Calculated properties

We ran r2SCAN with HSE06 band edges on the NiSi/Si (110) interface, with segregated Hf (remark: this method failed its lab check) and found that its electron Schottky barrier is 0.39 eV and its hole Schottky barrier is 0.73 eV.